{"formula": "clean TiN(100)", "case": "reaction LaCp3 → C15H14La* + H* (by C-H scission, on the surface's metal atoms; LaCp3 = tris(cyclopentadienyl)lanthanum) at a full inhibitor layer of aniline (bound by aniline → C6H6N* + ½ H2; 4.5 per nm²), supercell area of 1.78 nm²", "xc": "r2SCAN+rVV10", "remark": "other bonds change too", "q_Bader of the reacting C atom at the transition state [e]": -0.47, "q_Bader of the reacting H atom at the transition state [e]": 0.39}
{"formula": "Ru (0001), bare", "case": "reaction Hf(NMe2)4 → C8H23HfN4* + H* (by C-H scission; Hf(NMe2)4 = tetrakis(dimethylamido)hafnium) at a full inhibitor layer of p-toluidine (bound by toluidine → C7H8N* + ½ H2; 1.9 per nm²), supercell area of 1.57 nm²", "xc": "r2SCAN+rVV10", "remark": "an unconfirmed saddle", "q_Bader of the reacting C atom at the transition state [e]": 0.42, "q_Bader of the reacting H atom at the transition state [e]": -0.20}
{"formula": "bare W(110)", "case": "reaction Y(MeCp)3 → C18H20Y* + H* (by C-H scission; Y(MeCp)3 = tris(methylcyclopentadienyl)yttrium) at a full inhibitor layer of aniline (bound by aniline → C6H6N* + ½ H2; 2.7 per nm²), 1.48 nm² cell", "xc": "r2SCAN+rVV10", "remark": "the inhibitors move aside, over an unknown barrier", "q_Bader of the reacting C atom at the transition state [e]": -0.18, "q_Bader of the reacting H atom at the transition state [e]": -0.25}